rSCAN run on tetragonal Be2CaPAs [No. 107] (remark: doubtful: it includes the strain energy of another functional's geometry) finished: formation energy = -0.7 eV per atom
PBEsol run on trigonal Cd6S2SeTe3 [No. 156] finished: formation energy = -0.5 eV per atom
RPA@r2SCAN run on YInS2 [R-3m] finished: formation energy = -1.7 eV per atom
r²SCAN run on rhombohedral BaCsF3 [No. 161] finished: formation energy = -3.6 eV per atom
r²SCAN run on orthorhombic Al3Pd6NbTa2 [No. 65] finished: formation energy = -0.6 eV per atom
LAK run on rhombohedral Au6NbTa2 [No. 166] (remark: doubtful: it includes the strain energy of another functional's geometry) finished: formation energy = 0.1 eV per atom
SevenNet-0 (machine-learned potential) run on Ga6PN3Sb2 [Cm] finished: formation energy = 0.0 eV per atom
LDA run on rhombohedral AgSr2As [No. 166] (remark: doubtful: it relaxed to a cell whose proportions differ from the given one's by over 8%) finished: formation energy = -0.7 eV per atom
HSE06 run on TiCuAl2 [P4mm] (remark: doubtful: it includes the strain energy of another functional's geometry) finished: formation energy = -0.2 eV per atom
HSE06 run on monoclinic Mg2CdSO2 [No. 8] (remark: doubtful: it includes the strain energy of another functional's geometry) finished: formation energy = -1.8 eV per atom
rSCAN run on tetragonal Ge5C3 [No. 115] (remark: doubtful: it includes the strain energy of another functional's geometry) finished: formation energy = 1.1 eV per atom
HSE06 run on tetragonal Ga2ZnCuBa [No. 119] finished: formation energy = -0.3 eV per atom
PET-MAD-S 1.6 (machine-learned potential) run on orthorhombic WTaB [No. 63] finished: formation energy = -0.6 eV per atom
PBEsol run on tetragonal Al3IrLa [No. 107] finished: formation energy = -0.7 eV per atom
HSE06 run on monoclinic BiCd2Ag3O6 [No. 12] finished: formation energy = -0.7 eV per atom
r2SCAN+rVV10 run on orthorhombic RuRh2 [No. 71] (remark: doubtful: it includes the strain energy of another functional's geometry) finished: formation energy = 0.0 eV per atom